DFT results

At the the study of adsorption in HSE06 (starting from r2SCAN+rVV10's structures) level, the (100) Mg$_{5}$Te$_{4}$S surface [I-4m2] shows a HSE06 adsorption energy of CO of -0.40 eV.
At the the study of adsorption in HSE06 (starting from r2SCAN's structures) level, the (111) surface of VW [Cmmm] shows a HSE06 adsorption energy of CO of -2.56 eV.
According to the study of adsorption in HSE06 (starting from r2SCAN's structures), the (001) NaIr$_{2}$Si$_{2}$ surface [I4/mmm] has a HSE06 adsorption energy of CO of -0.207 eV.
At the the study of adsorption in HSE06 (starting from r2SCAN+rVV10's structures) level, the (010) Cu$_{3}$SI surface [Pnma] (slab: large) shows a HSE06 adsorption energy of CO of -0.54 eV.
At the the study of adsorption in HSE06 (starting from r2SCAN's structures) level, the (010) surface of ZnMoO4 [P2/c] shows a HSE06 adsorption energy of CO of -0.19 eV.
According to the study of adsorption in HSE06 (starting from r2SCAN's structures), the (0001) MoGe$_{2}$ surface [P6$_{2}$22] has a HSE06 adsorption energy of CO of -2.04 eV.
According to the study of adsorption in HSE06 (starting from r2SCAN's structures), the (100) argyrodite Ag$_{8}$GeS$_{6}$ surface has a HSE06 adsorption energy of CO of -0.24 eV.
At the the study of adsorption in HSE06 (starting from r2SCAN+rVV10's structures) level, the (0001) Bi$_{2}$MgTe$_{4}$ surface [R-3m] shows a HSE06 adsorption energy of CO of 0.01 eV.
According to the study of adsorption in HSE06 (starting from r2SCAN's structures), the (101) surface of Cs2MnCl4F2 [I4/mmm] has a HSE06 adsorption energy of CO of -0.08 eV.
At the the study of adsorption in HSE06 (starting from r2SCAN's structures) level, the (110) Cu$_{2}$BeSnTe$_{4}$ surface [I-4] shows a HSE06 adsorption energy of CO of -0.53 eV.
At the the study of adsorption in HSE06 (starting from r2SCAN+rVV10's structures) level, the (101) AgCd$_{2}$AlTe$_{4}$ surface [I-42m] shows a HSE06 adsorption energy of CO of -0.13 eV.
At the the study of adsorption in HSE06 (starting from r2SCAN's structures) level, the (023) Nb$_{2}$O$_{5}$ surface [Cmcm] shows a HSE06 adsorption energy of CO of -0.43 eV.
According to the study of adsorption in HSE06 (starting from r2SCAN's structures), the (0001) NaCd$_{4}$As$_{3}$ surface [R-3m] has a HSE06 adsorption energy of CO of -0.13 eV.
According to the study of adsorption in HSE06 (starting from r2SCAN's structures), the (100) cubic perovskite RbPaO$_{3}$ surface has a HSE06 adsorption energy of CO of -0.26 eV.
At the the study of adsorption in HSE06 (starting from r2SCAN's structures) level, the (010) La$_{2}$Pd$_{4}$Cu$_{3}$ surface [Cmce] shows a HSE06 adsorption energy of CO of -1.017 eV.
At the the study of adsorption in HSE06 (starting from r2SCAN+rVV10's structures) level, the (110) surface of TaRuSb [F-43m] shows a HSE06 adsorption energy of CO of -2.34 eV.